Computed values

ωB97M-V//r2SCAN+rVV10 run on fluorine-functionalized amorphous HfO2 at a coverage of 6.7 F/nm², tricarbonyl(2,3-dimethylbutadiene)ruthenium adsorbed, simulation cell cross-section 1.19 nm² (remark: not checked against measurements; one patch of a glass that a learned potential made; the slab has a lower form) finished: adsorption energy for molecular (undissociated) adsorption, negative if favourable = -1.18 eV
HSE06-D3(BJ)//r2SCAN+rVV10 run on OCH3-terminated α-cristobalite SiO2(101) (4.9 OCH3/nm²), RuO4 adsorbed, simulation cell cross-section 1.63 nm² (remark: not checked against measurements) finished: adsorption energy for molecular (undissociated) adsorption, negative if favourable = -0.49 eV